When an O atom (bonded to 2 In, 1 Ga and 1 Zn at 1.92 to 2.37 Å) in amorphous InGaZnO₄ quenched at 270 K/ps (non-defective cell, melt-quench realization 8) is calculated with LAK on r2SCAN geometries (remark: such values missed their lab check; a learned potential made the glass; the sign means little, as η is near 1), the ¹⁷O QCC (C_Q) is 2.31 MHz.